Computed values

Ga2TeSe in R3m was studied in HSE06+D3, where its mean atomic volume equals 28.5 Å³ per atom.
PbSi4C3Ge2 in #8 was studied in r²SCAN, where its mean atomic volume equals 15.3 Å³ per atom.
Within r²SCAN, LuInO3 in #74 is found to have a mean atomic volume of 13.2 Å³ per atom.
AlNb2B6 in #191 was studied in r2SCAN+rVV10, where its mean atomic volume equals 9.0 Å³ per atom.
Li2AgAsS4 in I-42m was studied in PBEsol, where its mean atomic volume equals 20.3 Å³ per atom.
Within PBEsol, NbPtCu4 in #216 (+1.6% biaxial strain in the (110) plane) is found to have a mean atomic volume of 12.9 Å³ per atom.
Within SevenNet-l3i5+D3(BJ) (machine-learned potential), xenon in #223 is found to have a mean atomic volume of 62.3 Å³ per atom.
Within r²SCAN, MgHg2Se3 in P63mc is found to have a mean atomic volume of 28.5 Å³ per atom.